First-principles data

trigonal Ge2W2Mo3N4Te6S2 [P3, No. 143] | HSE06 | net spin moment 0.0 μ_B/atom
tetragonal ScAsS [P4/nmm, No. 129] | r2SCAN | net spin moment 0.0 μ_B/atom
triclinic CoOs2As6 [P-1, No. 2] | HSE06 | calculated electronic band gap 1.1 eV
orthorhombic GaTeBr [Pmn21, No. 31] | HSE06+D3 | formation energy from the elements -0.6 eV atom⁻¹
tetragonal BiAl2Te4 [P4/nnc, No. 126] | r2SCAN | net spin moment 0.0 μ_B/atom
tetragonal zinc arsenide [I41/acd, No. 142] | r2SCAN+rVV10 | net spin moment 0.0 μ_B/atom
CsInSe2 [Pbca], temperature: 300 | Boltzmann equation in PET-MAD, on a structure that the potential relaxed and DFT didn't | fractional contribution of the wave-like channel to κ_ph at T = 300 K from the BTE using a machine-learning potential (MLP) 49.72 % | MLIP-BTE ratio of four-phonon to total scattering for heat-conducting modes at T = 300 K 20.7 % | κ-weighted median phonon MFP (MLIP, BTE, 300 K) 4.7 nm | MLIP lattice thermal conductivity in the a direction at 300 K from the phonon BTE 0.36 W/mK | bb component of the lattice thermal conductivity tensor at 300 K (BTE with MLIP force constants) 0.26 W/mK | MLIP-based BTE lattice thermal conductivity along c at 300 K 0.50 W/mK
CaHf4TiCo4NiSb6 [P3m1] | HSE06 | calculated E_g (direct) 0.80 eV
(210) α-Y2TiO5 surface | r2SCAN | VBM depth below vacuum 6.6 eV
ZrTe [P-6m2], (11-20) surface | r2SCAN | work function 3.6 eV
MgSbSiF9 [R3c] | r2SCAN+rVV10 | volume per atom 13 Å^3/atom
tetragonal MnFeNi6 [P4/mmm, No. 123] | r2SCAN | maximum local moment m_max 3.51 μ_B | magnetization 1.40 T | modulus of the electron spin polarization P(E_F) 66 % | energetic preference for ferromagnetism over the lowest-lying alternative ordering 18 meV per magnetic atom
MgZn4O5 [P3m1] | r2SCAN | volume per atom 12 Å^3/atom
BiSbTe3 [R3m], temperature: 600, bands: hse06, carriers: holes, doping: 19 | AMSET without the carriers' screening of phonons (r2SCAN's bands fitted to HSE06's, with spin-orbit coupling) | ratio of POP to total scattering rate for holes in the pristine crystal at T = 600 K 82 % | 1/τ_POP (holes, pure crystal, 600 K) 71.0 per ps | σ (p = 10¹⁹ cm⁻³, 600 K, AMSET) 284 S/cm | S (AMSET, p = 10¹⁹ cm⁻³, T = 600 K) 95 μV/K
tetragonal Al4Si [I4/m, No. 87] | anisotropic Eliashberg theory in r2SCAN | anisotropic Eliashberg T_c (r2SCAN, with any spin-orbit correction) 5.6 K
orthorhombic TiTaB2 [Pmmm, No. 47] | r2SCAN | volume per atom 11 Å^3/atom